Simulation summary

With r²SCAN + T-matrix and Boltzmann transport, we obtain for La on Ga's site in zinc-blende GaAs (space group F-43m) (neutral, La relaxed off the site, 1e20 defects/cm³) (remark: this method missed its lab check; rough, as an atom is too loosely held to be harmonic) an average defect scattering rate of 0.5 THz phonons from the force-constant difference alone of 0.16 ns⁻¹, an average defect scattering rate of 1 THz phonons from the force-constant difference alone of 10 ns⁻¹, an average defect scattering rate of 1.5 THz phonons from the force-constant difference alone of 54 ns⁻¹, an average defect scattering rate of 2 THz phonons from the force-constant difference alone of 100 ns⁻¹, an average defect scattering rate of 3 THz phonons from the force-constant difference alone of 72 ns⁻¹ and an average defect scattering rate of 4 THz phonons from the force-constant difference alone of 40 ns⁻¹.
Calculations on a Sr_{Y} center in bixbyite yttrium oxide (site 8a, first coordination shell 6 × O, average site–O distance 2.28 Å) with HSE06 yield a r_min(Sr–O), charge state q = +1 of 2.35 angstrom, an off-centre displacement of the Sr atom at charge +1 of 0.43 angstrom, a r_min(Sr–O), charge state q = 0 of 2.41 angstrom and an off-centre displacement of the Sr atom at charge 0 of 0.06 angstrom.
Calculations on the aqueous conversion of [Hg(NH3)(H2O)5]²⁺ (distorted octahedral, singlet) to [Hg(NH3)(H2O)4]²⁺ (trigonal bipyramidal, singlet) (balanced by liquid water) with r²SCAN-D4/SMD//B3LYP-D4 with no outer waters (remark: not checked against measurements) yield a Gibbs energy change under standard-state conditions at 25 °C of 4.1 kJ mol⁻¹.
Calculations on gaseous SnFBr2 (name: dibromofluorotin) with binary-encounter-Bethe (BEB) theory on Hartree-Fock orbitals with an ωB97M-V threshold (remark: not checked against measurements) yield a peak electron-impact total ionization cross section (TICS) of 11.6 Å² and an electron kinetic energy at the ionisation cross-section peak (E_peak) of 68 eV.
Calculations on a Hf atom (in HHfI2S; bonded to S and 2 I, and to 2 O of the surface) of the adsorbed product of the step O-HfI3* + H2S → O-HfI2(SH)* + HI (earlier: HfI4 binds at O-H and loses I as HI) on α-cristobalite SiO2(101) with 4.9 single silanols per nm² (coverage 0.61 per nm²) with PBEsol ΔSCF on r²SCAN+rVV10 geometries (remark: its lab check passed, but had no case like this; its calibration, in a metal, may not carry over; the product may have lower forms; less sure for a transition metal in a compound) yield a Hf 4f7/2 core ionization energy (relative to the vacuum level of the surface with no adsorbate, calibrated using one experimental peak) of 22.37 eV.
Calculations on an O atom (bonded to 1 In, 1 Ga and 2 Zn; to 1 In, 1 Ga and 1 Zn without the defect; 2.87 Å from the defect) at interstitial H (charge -1; as H on metal; nearest metals In at 1.9 Å, In at 2.1 Å, Ga at 3.1 Å, Zn at 3.3 Å and Zn at 3.5 Å) in amorphous InGaZnO4 with a low mass density of 5.24 g cm⁻³ with r2SCAN (remark: not checked against measurements; a learned potential made the glass; usually not the lowest form at this charge; without the cell's charged background, about 0.2 eV higher per unit of positive charge; with the core hole its sign may differ) yield a ΔE_B(O 1s, initial state) with respect to the pristine-film O average of -0.24 eV and a ΔE_B(O 1s, initial state) with respect to the same site in the defect-free cell of -0.08 eV.
With one-shot HSE06 on r²SCAN+rVV10 orbitals and geometries, we obtain for a free-standing (100) film of 8 cation layers cut from tetragonal (P42/nmc) HfO2 (indexed on a 3.6 × 3.6 × 5.2 Å cell, with 2 × (O replaced by 2 F) on each face per 37 Å² cell) (remark: not checked against measurements; it may have no barrier to the lower form; only metastable; the k-mesh can miss a band edge) a VBM depth below the mean vacuum level of the two faces of 10.73 eV, an E_ea averaged over the two sides of 4.14 eV and a calculated band gap E_g (counting any surface states) of 6.6 eV.
Calculations on the reaction N-H* + SiMe2(nOct)(NMe2) → N-SiMe2(nOct)* + HNMe2 (SiMe2(nOct)(NMe2) = (dimethylamino)dimethyl(octyl)silane) on amorphous Si3N4 with 4.3 NH2 and 4.3 NH per 100 Å² of surface (2.33 nm² periodic slab, gas held at 10 Pa) with transition-state theory on r²SCAN+rVV10 (remark: this method missed its lab check on sticking probabilities; its edge-sharing tetrahedra may be unusually reactive; one patch of a glass that a learned potential made; the slab has a lower form) yield an E_a(from adsorbed state, 250 °C) in the Arrhenius rate law of 1.51 eV, a log10 of the prefactor of the reaction from the adsorbed state in s⁻¹ at 250 °C of 11.2, a log10 of the surface reaction rate constant relative to the adsorbed state, k in s⁻¹, T = 250 °C of -3.3, a log10(k_−1/s⁻¹) for the reverse step at 250 °C of -5.3 and a log10 of the fraction of impinging molecules that react at 250 °C of -14.0.